Computed values

Sn3SiO5 (space group No. 26) by r2SCAN+rVV10 => density 5.65 g/cc, E_hull (compound itself excluded from the hull) 53 meV/atom, atomization energy per atom 5.22 eV per atom
BaSrPrSbO6 (space group F-43m) by r2SCAN => density 6.12 g/cc, E_hull (compound itself excluded from the hull) 54 meV/atom
Ni3Sn4 (space group No. 12) by r2SCAN => density 8.71 g/cc, E_hull (compound itself excluded from the hull) 7 meV/atom, atomization energy per atom 4.03 eV per atom, electronic density of states at the Fermi level N(EF) 0.39 per eV per atom; vs measured: density 8.64 g/cm³
Y2AgCuO4 (space group No. 187) by r2SCAN+rVV10 => density 5.45 g/cc, E_hull (compound itself excluded from the hull) 94 meV/atom, atomization energy per atom 5.98 eV per atom
ZrAsTe (space group No. 71) by r2SCAN+rVV10 => density 7.15 g/cc, atomization energy per atom 4.88 eV per atom, electronic density of states at the Fermi level N(EF) 0.09 per eV per atom
Cu2Ni3S4 (space group No. 150), ISPIN = 1 by r2SCAN+rVV10 => density 5.91 g/cc, atomization energy per atom 4.22 eV per atom, electronic density of states at the Fermi level N(EF) 0.537 per eV per atom
GaCl2F (space group No. 71) by r2SCAN+rVV10 => density 3.50 g/cc, E_hull (compound itself excluded from the hull) 17 meV/atom, atomization energy per atom 3.51 eV per atom
Mg2Sc2Se5 (space group No. 21) by r2SCAN+rVV10 => density 4.41 g/cc, E_hull (compound itself excluded from the hull) 5 meV/atom, atomization energy per atom 4.59 eV per atom
YScO3 (space group No. 73) by r2SCAN => density 4.51 g/cc, E_hull (compound itself excluded from the hull) 38 meV/atom, atomization energy per atom 7.16 eV per atom; vs measured: YScO3 (perovskite, Pnma): density 4.931 g/cm³ (from unit-cell volume)
YHf3N5 (space group No. 8) by r2SCAN => density 8.83 g/cc, E_hull (compound itself excluded from the hull) 63 meV/atom, atomization energy per atom 7.09 eV per atom
Ba2ZnBi2 (space group No. 59), ISPIN = 1 by r2SCAN => density 6.55 g/cc, atomization energy per atom 2.94 eV per atom, electronic density of states at the Fermi level N(EF) 0.026 per eV per atom
YNi2C2 (space group No. 6) by r2SCAN => density 6.48 g/cc, E_hull (compound itself excluded from the hull) 37 meV/atom, atomization energy per atom 6.06 eV per atom, electronic density of states at the Fermi level N(EF) 0.43 per eV per atom